Computed values

a-SiO2 with a free-OH surface coverage of 1.4 groups/nm², etch step (*O)3Si(OH) + HF(g) + HF(g) → (*O)3SiF + HF(g) + H2O(g) (HF replacing OH, with a second HF as the proton's relay), at the Si that starts bonded to O at 1.62, O at 1.64, O at 1.64 and O at 1.66 Å, whose 1.62 Å bond breaks, 1.45 nm² cell | transition-state theory on HSE06-D3(BJ)//r2SCAN+rVV10 (remark: r2SCAN+rVV10 missed its lab check on barriers; one patch of a glass that a learned potential made; one site of one small amorphous model; other bonds change too; the surface is metastable, as it has a lower form) | decadic logarithm of the barrier-crossing rate constant in s⁻¹ from the adsorbed state at 25 °C -4.3 | decadic logarithm of the barrier-crossing rate constant in s⁻¹ from the adsorbed state at 250 °C 2.4 | decadic logarithm of the barrier-crossing rate constant in s⁻¹ from the adsorbed state at 600 °C 6.0
Pd(111) with its terrace covered by 1.0 Cl per nm², etch step *Pd + *Cl → PdCl(g) (the Pd is an adatom, and takes Cl from the terrace), 1.05 nm² cell | transition-state theory on r2SCAN+rVV10 (remark: not checked against measurements; r2SCAN+rVV10's magnetism here may be an artefact; the products lie above the transition state; the saddle may be that of another motion) | base-10 logarithm of the rate constant over the barrier, in s⁻¹, at 25 °C 10.3 | base-10 logarithm of the rate constant over the barrier, in s⁻¹, at 250 °C 11.2 | base-10 logarithm of the rate constant over the barrier, in s⁻¹, at 600 °C 11.6
clean InP(110) surface, reaction Mg(C5H5)2(g) → MgC5H5* + C5H5* (dissociative adsorption; MgC5H5 goes to the In atom and C5H5 to the P atom) at two top atoms that face each other across a trough (bare In and bare P), 1.47 nm² cell | transition-state theory on rev-vdW-DF2//r2SCAN+rVV10 (remark: r2SCAN+rVV10 missed its lab check on barriers; a lower path may exist) | log10(k/s⁻¹) from an intermediate at 400 °C 3.5 | log10(k/s⁻¹) from an intermediate at 550 °C 5.0 | log10(k/s⁻¹) from an intermediate at 700 °C 6.0
otherwise clean Ge(001)-2×1, reaction Br* + H* → HBr(g) (recombinative desorption) at the two atoms of one dimer (Ge-Br and Sn-H), 2.56 nm² cell | transition-state theory on rev-vdW-DF2//r2SCAN+rVV10 (remark: r2SCAN+rVV10 missed its lab check on barriers; the products lie above the transition state) | log k (base 10, s⁻¹), 300 °C 2.9 | log k (base 10, s⁻¹), 400 °C 4.4 | log k (base 10, s⁻¹), 500 °C 5.5
bare Co(0001), reaction Ti(NMe2)3* → Ti(NMe2)2* + NMe2* (further dissociation; following Ti(NMe2)4 → Ti(NMe2)3* + NMe2*; the grafted Ti is bonded to three Co of the surface), 0.84 nm² cell | transition-state theory on rev-vdW-DF2//r2SCAN+rVV10 (remark: not checked against measurements) | log k (base 10, s⁻¹), 100 °C -4.3 | log k (base 10, s⁻¹), 200 °C -0.8 | log k (base 10, s⁻¹), 300 °C 1.5 | log k (base 10, s⁻¹), 400 °C 3.1
hydroxylated α-Al2O3(0001) with 15.3 bridging OH/nm², reaction O-Co(C5H5)* + H2O → O-Co(OH)* + CpH (co-reactant's ligand exchange; following O-H* + CoCp2 → O-Co(C5H5)* + CpH; the grafted Co is bonded to one O and two OH of the surface), 1.37 nm² cell | transition-state theory on rev-vdW-DF2//r2SCAN+rVV10 (remark: r2SCAN+rVV10 missed its lab check on barriers; a higher saddle may lie on the way; the products lie above the transition state; the reference surface isn't in its lowest form; the reference surface relaxed to a lower form; the surface rearranged as it relaxed) | log k (base 10, s⁻¹) referenced to the adsorbed state, T = 300 °C 2.7 | log k (base 10, s⁻¹) referenced to the adsorbed state, T = 400 °C 4.2
Si(100)-(2×1) slab fully Cl-capped at the dimers, one Cl per dimer atom, etch step (*Si)2SiCl2 + Br(g) → (*Si)SiBrCl2 + *Si• (Br• breaking the Si-Si back bond; once the site has reacted with 1 Cl2), 1.18 nm² cell | transition-state theory on HSE06-D3(BJ)//r2SCAN+rVV10 (remark: this method missed its lab check on barriers; includes the strain of a crowded layer; semilocal DFT tends to lower or remove radicals' barriers; the path was followed in a higher electronic state) | common logarithm of the elementary-step rate constant in s⁻¹ at 25 °C, referenced to the adsorbed state 8.9 | common logarithm of the elementary-step rate constant in s⁻¹ at 250 °C, referenced to the adsorbed state 10.3 | common logarithm of the elementary-step rate constant in s⁻¹ at 600 °C, referenced to the adsorbed state 11.0
Ta(110) with its terrace covered by 3.3 Cl per nm², etch step *TaOCl2 + *Cl → TaOCl3(g) (the Ta is an adatom, and takes Cl from the terrace), 1.23 nm² cell | transition-state theory on r2SCAN+rVV10 (remark: not checked against measurements; the products lie above the transition state) | base-10 logarithm of the rate constant over the barrier, in s⁻¹, at 25 °C -2.8 | base-10 logarithm of the rate constant over the barrier, in s⁻¹, at 250 °C 3.8 | base-10 logarithm of the rate constant over the barrier, in s⁻¹, at 600 °C 7.3
amorphous InGaZnO4 with a surface OH density of 6.9 nm⁻², reaction O-H* + SiMe3(NHSiMe3) → O-SiMe3* + SiMe3(NH2) (first ligand exchange), 1.16 nm² cell | transition-state theory on rev-vdW-DF2//r2SCAN+rVV10 (remark: r2SCAN+rVV10 missed its lab check on barriers; one patch of a glass that a learned potential made) | decadic logarithm of the unimolecular rate constant (s⁻¹) for reaction of the adsorbed complex at 100 °C -2.7 | decadic logarithm of the unimolecular rate constant (s⁻¹) for reaction of the adsorbed complex at 200 °C 0.4 | decadic logarithm of the unimolecular rate constant (s⁻¹) for reaction of the adsorbed complex at 300 °C 2.3 | decadic logarithm of the unimolecular rate constant (s⁻¹) for reaction of the adsorbed complex at 400 °C 3.7
H-Ge(100) surface (2×1, 1 H on each dimer atom), etch step (*Ge)2(*GeH)GeF + H2O(g) → (*Ge)2GeF(OH) + *GeH2 (H2O breaking the Ge-Ge dimer bond), 1.28 nm² cell | transition-state theory on HSE06-D3(BJ)//r2SCAN+rVV10 with a ωB97M-V cluster correction (remark: r2SCAN+rVV10 missed its lab check on barriers) | decadic logarithm of the barrier-crossing rate constant in s⁻¹ from the adsorbed state at 25 °C -9.0 | decadic logarithm of the barrier-crossing rate constant in s⁻¹ from the adsorbed state at 250 °C -0.4 | decadic logarithm of the barrier-crossing rate constant in s⁻¹ from the adsorbed state at 600 °C 4.2
NH2/NH-terminated β-Si3N4(0001) (6.0 and 6.0 nm⁻², respectively), etch step (*N)2(*NH)Si(NH2) + HF(g) + MeOH(g) → (*N)2(*NH)SiF + CH3OH(g) + NH3(g) (HF replacing NH2, with MeOH as the proton's relay), 1.50 nm² cell | transition-state theory on ωB97M-V//r2SCAN+rVV10 with a CCSD(T) cluster correction (remark: r2SCAN+rVV10 missed its lab check on barriers; other bonds change too) | common logarithm of the elementary-step rate constant in s⁻¹ at 25 °C, referenced to the adsorbed state -6.2 | common logarithm of the elementary-step rate constant in s⁻¹ at 250 °C, referenced to the adsorbed state 2.1 | common logarithm of the elementary-step rate constant in s⁻¹ at 600 °C, referenced to the adsorbed state 6.6
defective α-AlF3(01-12) surface with one AlF3 added as an ad-unit, ligand transfer F* + Hhfac → hfac* + HF, which hands hfac to the added Al atom (originally bonded to 5 F), 1.92 nm² cell | transition-state theory on HSE06-D3(BJ)//r2SCAN+rVV10 (remark: r2SCAN+rVV10 missed its lab check on barriers; a higher saddle may lie on the way; a lower path may exist; the barrier may be largely the molecule's release from another site; the products lie above the transition state) | common logarithm of the elementary-step rate constant in s⁻¹ at 150 °C, referenced to the adsorbed state -12.6 | common logarithm of the elementary-step rate constant in s⁻¹ at 250 °C, referenced to the adsorbed state -7.7 | common logarithm of the elementary-step rate constant in s⁻¹ at 350 °C, referenced to the adsorbed state -4.4
(001) surface of monoclinic ZrO2, hydroxylated with 7.5 bridging OH per nm², reaction O-Ti(NMe2)3* + H2O → O-Ti(NMe2)2(OH)* + HNMe2 (co-reactant's ligand exchange; following O-H* + Ti(NMe2)4 → O-Ti(NMe2)3* + HNMe2; the grafted Ti is bonded to two O and one OH of the surface), 1.07 nm² cell | transition-state theory on rev-vdW-DF2//r2SCAN+rVV10 (remark: r2SCAN+rVV10 missed its lab check on barriers; a higher saddle may lie on the way; a lower path may exist; the barrier may be largely the molecule's release from another site) | decadic logarithm of the unimolecular rate constant (s⁻¹) for reaction of the adsorbed complex at 300 °C -0.7 | decadic logarithm of the unimolecular rate constant (s⁻¹) for reaction of the adsorbed complex at 400 °C 1.4
otherwise H-capped (2×2) GaN(0001) bearing adatoms of nitrogen, reaction OH* + H* → H2O(g) (recombinative desorption) at an adatom and the nearest rest atom (N-H and Ga-OH), 1.05 nm² cell | transition-state theory on RPBE//r2SCAN+rVV10 (remark: r2SCAN+rVV10 missed its lab check on barriers; the products lie above the transition state; the saddle may be that of another motion) | log k (base 10, s⁻¹), 700 °C 0.3 | log k (base 10, s⁻¹), 900 °C 2.5 | log k (base 10, s⁻¹), 1100 °C 4.0
bare m-WO3(001), reaction AlMe3 → AlMe2* + Me* (dissociative adsorption), 1.08 nm² cell | transition-state theory on r2SCAN+rVV10 (remark: this method missed its lab check on barriers; charge probably enters the slab's conduction band, so it's sensitive to the k-mesh and method) | log k (base 10, s⁻¹) referenced to the adsorbed state, T = 100 °C 2.5 | log k (base 10, s⁻¹) referenced to the adsorbed state, T = 200 °C 4.3 | log k (base 10, s⁻¹) referenced to the adsorbed state, T = 300 °C 5.5 | log k (base 10, s⁻¹) referenced to the adsorbed state, T = 400 °C 6.3
otherwise uncovered (110) surface of GaSb, reaction PH2* + H* → PH* + H2(g) (elimination from an adsorbed fragment; the group's H leaves with the other site's H) at two bonded surface atoms (Ga-PH2 and Sb-H), 1.58 nm² cell | transition-state theory on HSE06-D3(BJ)//r2SCAN+rVV10 (remark: not checked against measurements; a higher saddle may lie on the way) | log k (base 10, s⁻¹), 400 °C 1.8 | log k (base 10, s⁻¹), 550 °C 4.0 | log k (base 10, s⁻¹), 700 °C 5.5